We ran rev-vdW-DF2 on the reaction Ru(C2H5)Cp(CO)2* → Ru(C2H5)(CO)2* + (Cp)* on Ru(0001) precovered with 5.0 C2H5 per nm² (1.59 nm² cell) (remark: this method missed its lab check on clean surfaces' barriers; the layer rearranges into a higher form than its reference, and a lower one may exist; the search may have missed a lower arrangement of the layer; only an estimate, as no saddle converged; it binds differently on the clean surface; the clean surface's value is doubtful) and found that its energy of the transition state less that on the clean surface, both relative to the gas is 3.02 eV.

When the elementary step SiH2Cl2* → SiHCl2* + H* on the Si termination of NiSi2(111) at 8.7 nm⁻² Cl precoverage (1.15 nm² cell) is calculated with optB88-vdW//rev-vdW-DF2 (remark: the same calculation in rev-vdW-DF2 missed its lab check on clean surfaces' barriers; the surface itself rearranges; it binds differently on the clean surface), the energy of the transition state less that on the clean surface, both relative to the gas is 1.55 eV.

When the reaction TaBr5* → TaBr4* + Br* on Si-terminated TaSi2(10-12) precovered with 13.8 H per nm² (1.53 nm² cell) is calculated with rev-vdW-DF2 (remark: this method missed its lab check on clean surfaces' barriers; it binds differently on the clean surface), the energy of the transition state less that on the clean surface, both relative to the gas is 1.58 eV.

We ran RPBE//rev-vdW-DF2 on the reaction Si2Cl6* → 2 SiCl3* on Co/Si-terminated CoSi(100) precovered with 6.8 Cl per nm² (1.17 nm² cell) (remark: the layer rearranges into a higher form than its reference, and a lower one may exist; only an estimate, as no saddle converged; it binds differently on the clean surface) and found that its energy of the transition state less that on the clean surface, both relative to the gas is 5.56 eV.

When RhH(CO)4(ads) → RhH(CO)3(ads) + CO(ads) on H-covered Rh(111), initial H coverage 9.9 atoms nm⁻² (1.01 nm² cell) is calculated with optB88-vdW//rev-vdW-DF2 (remark: the same calculation in rev-vdW-DF2 missed its lab check on clean surfaces' barriers; the clean surface was searched harder than the layer), the energy of the transition state less that on the clean surface, both relative to the gas is -0.01 eV.

When the reaction NbI5* + H* → NbI4* + HI* on Si-terminated NbSi2(10-12) precovered with 9.8 H per nm² (1.53 nm² cell) is calculated with optB88-vdW//rev-vdW-DF2 (remark: the same calculation in rev-vdW-DF2 missed its lab check on clean surfaces' barriers; the barrier may be too high, as the path starts above the reactants' lowest state; the surface itself rearranges; the layer rearranges into a higher form than its reference, and a lower one may exist), the energy of the transition state less that on the clean surface, both relative to the gas is 1.71 eV.

When the reaction IrCp(CO)2* → IrCp(CO)* + CO* on Ir(111) precovered with 5.6 NH per nm² (1.61 nm² cell) is calculated with RPBE//rev-vdW-DF2 (remark: the layer has a lower arrangement that the search missed; counts from the reactant's rearranged layer; the top may be too high, as its layer is in a higher form than the reactant's; the search may have missed a lower arrangement of the layer; it binds differently on the clean surface), the energy of the transition state less that on the clean surface, both relative to the gas is 1.67 eV.

We ran RPBE//rev-vdW-DF2 on the reaction SiH(CH3)3* → Si(CH3)3* + H* on Mo(110) precovered with 4.5 N(CH3)2 per nm² (1.12 nm² cell) (remark: the layer rearranges into a higher form than its reference, and a lower one may exist; the clean surface's value is doubtful) and found that its energy of the transition state less that on the clean surface, both relative to the gas is 2.21 eV.

When SiH3Cl(ads) → SiH2Cl(ads) + H(ads) on RhSi(011) (MnP structure, b < a < c), Si termination, Si precoverage 12.6 nm⁻² (1.58 nm² cell) is calculated with RPBE//rev-vdW-DF2 (remark: the search may have missed a lower arrangement of the layer; it binds differently on the clean surface), the energy of the transition state less that on the clean surface, both relative to the gas is 0.36 eV.

When AlCl3* → AlCl2* + Cl* on Al-precovered Al/Ir-terminated IrAl(110) (3.9 Al/nm²) (1.02 nm² cell) is calculated with rev-vdW-DF2 (remark: this method missed its lab check on clean surfaces' barriers; the clean surface's value is doubtful), the energy of the transition state less that on the clean surface, both relative to the gas is 0.38 eV.

When the reaction SiH2I2* → SiH2I* + I* on Si-terminated Mo3Si(110) precovered with 14.8 F per nm² (1.35 nm² cell) is calculated with rev-vdW-DF2 (remark: this method missed its lab check on clean surfaces' barriers; the layer has a lower arrangement that the search missed; the surface itself rearranges; counts from the reactant's rearranged layer; the top may be too high, as its layer is in a higher form than the reactant's; may include a further rebuilding of the surface; only an estimate, as no saddle converged; it binds differently on the clean surface), the energy of the transition state less that on the clean surface, both relative to the gas is 3.60 eV.

We ran RPBE//rev-vdW-DF2 on the splitting of surface-bound RhCl(CO)2 into surface-bound Rh(CO)2 and Cl on the Al/Rh-terminated (110) face of RhAl already carrying 4.0 C2H5 adsorbates per square nanometer (1.01 nm² cell) (remark: the clean surface's value is doubtful) and found that its energy of the transition state less that on the clean surface, both relative to the gas is 0.97 eV.

We ran optB88-vdW//rev-vdW-DF2 on the reaction Ni(dmap)2* → Ni(CH3N(CH3)CH2C(CH3)O)(dmap)* + H* on Ni/Si-terminated NiSi(111) precovered with 2.6 H per nm² (1.54 nm² cell, dmap: 1-dimethylamino-2-propoxide) (remark: the same calculation in rev-vdW-DF2 missed its lab check on clean surfaces' barriers; the layer rearranges into a higher form than its reference, and a lower one may exist; the clean surface was searched harder than the layer) and found that its energy of the transition state less that on the clean surface, both relative to the gas is 0.60 eV.

We ran r²SCAN+rVV10//rev-vdW-DF2 on the reaction SiHCl3* → SiHCl2* + Cl* on Si-terminated tetragonal WSi2(112) precovered with 14.5 F per nm² (1.24 nm² cell) (remark: the same calculation in rev-vdW-DF2 missed its lab check on clean surfaces' barriers; the layer has a lower arrangement that the search missed; the surface itself rearranges; counts from the reactant's rearranged layer; the top may be too high, as its layer is in a higher form than the reactant's; may include a further rebuilding of the surface; only an estimate, as no saddle converged; it binds differently on the clean surface) and found that its energy of the transition state less that on the clean surface, both relative to the gas is 2.01 eV.

When the reaction Co(acac)3* → Co(CH3C(O)CHC(CH2)O)(acac)2* + H* on Si-terminated CoSi2(111) precovered with 2.0 N(CH3)2 per nm² (1.49 nm² cell, acac: acetylacetonate) is calculated with rev-vdW-DF2 (remark: this method missed its lab check on clean surfaces' barriers; it binds differently on the clean surface), the energy of the transition state less that on the clean surface, both relative to the gas is 0.41 eV.

We ran rev-vdW-DF2 on the reaction Ti(N(CH3)2)2Cl2* → Ti(N(CH3)2)Cl2* + N(CH3)2* on Al-terminated γ-TiAl(110) precovered with 5.8 C2H5 per nm² (1.37 nm² cell) (remark: this method missed its lab check on clean surfaces' barriers; the surface itself rearranges; the layer rearranges into a higher form than its reference, and a lower one may exist; may include a further rebuilding of the surface; only an estimate, as no saddle converged; it binds differently on the clean surface) and found that its energy of the transition state less that on the clean surface, both relative to the gas is 4.32 eV.